{"formula": "amorphous InGaZnO4", "case": "Zn atom (bonded to 4 O; 2.79 Å from the defect) at interstitial H (charge -1; as a hydroxyl; nearest metals Zn at 2.3 Å, Ga at 2.5 Å, Zn at 2.8 Å, Ga at 2.9 Å and Ga at 3.2 Å)", "xc": "HSE06 on r2SCAN geometries", "remark": "such values missed their lab check; a learned potential made the glass; it may ionize in a larger cell; metals trap two of the electrons, and in HSE06 such forms are almost never as stable as charge +1; includes a lasting rearrangement of the glass", "C_Q(⁶⁷Zn) [MHz]": -19.2}